Computed values

Crystal & System & Theory & Nearest-neighbour Pb–S distance, charge state 0 [Å] & Lead displacement from the lattice site in the 0 charge state [Å] & Nearest-neighbour Pb–S distance, charge state -1 [Å] & Lead displacement from the lattice site in the -1 charge state [Å] & Nearest-neighbour Pb–S distance, charge state -2 [Å] & Lead displacement from the lattice site in the -2 charge state [Å] \\
\hline
1T-HfS$_{2}$ & Pb substituting for Hf (PbHf) & r²SCAN+rVV10 & 2.65 & 0.00 & 2.71 & 0.02 & 2.75 & 0.02 \\